First-principles data

## PPdS(100) (#60)
r2SCAN+rVV10 results
E_vac − E_CBM (semilocal DFT): 4.62 eV
ionization energy (IE) calculated with a semilocal XC functional: 5.62 eV

## Cl8HP4Pu8 (#160)
r2SCAN+rVV10 results
enthalpy of formation: -1.90 eV/atom

## Ba8Nb7ReO28 (Cm)
r2SCAN results
remark: the magnetic order is undecided
net magnetic moment μ: 0.05 μ_B/atom

## CeZrIn6 intermetallic (#123)
r2SCAN+rVV10 results
shear modulus: 34 GPa
Young's modulus: 89 GPa

## yttrium zirconium nitride (Y2ZrN) (#71)
r2SCAN results
ρ: 5.26 g/cm3
E_hull (compound itself excluded from the hull): 90 meV per atom
crystal binding energy relative to isolated atoms: 5.60 eV/atom
N(E_F): 0.82 per eV per atom

## KPt2Se3 (R-3m)
the study of doping limits (r2SCAN+rVV10, against HSE06's band edges) results
n-type doping limit below the CBM: -0.24 eV
E_pin(p-type) − E_VBM: -0.21 eV

## La5RhBi2 intermetallic (#62), V_Rh^{0}, Rh-rich conditions
r2SCAN+rVV10 results
E_f: 2.30 eV

## FNTi (#59), temperature: 300, carriers: electrons, doping: 19
phonons at Γ and the response to a field (r2SCAN+rVV10) results
static permittivity entered in the AMSET transport calculation: 118.7
effective POP energy: 79 meV

## GeS3Y4 (#166)
r2SCAN results
bulk modulus B_0: 84 GPa

## Ba2MnGe2O7 (P-421m)
HSE06 results
enthalpy of formation: -2.33 eV/atom

## strontium niobium oxide (SrNb6O16) (#38)
HSE06 results
theoretical min. direct gap: 3.79 eV

## zirconium nitride (Zr3N2) (#71), (100) surface
r2SCAN results
remark: on (100), next to Zr
final-state energy for H2O dissociation onto adjacent sites (r2SCAN): -2.91 eV

## Ba3CaO4 (Amm2), (011) surface
r2SCAN results
remark: may be polar
specific surface energy: 0.47 J/m^2

## MgV2Ru3 (P-3m1), (10-13) surface
r2SCAN results
E_vac − E_F: 4.36 eV

## calcite-type AlBO3 (R-3c), (10-14) surface
r2SCAN+rVV10 results
E_vac − E_CBM (semilocal DFT): 1.53 eV
ionization energy (IE) calculated with a semilocal XC functional: 8.35 eV

## BiOS (I4/mmm)
HSE06 results
theoretical band-gap energy: 1.11 eV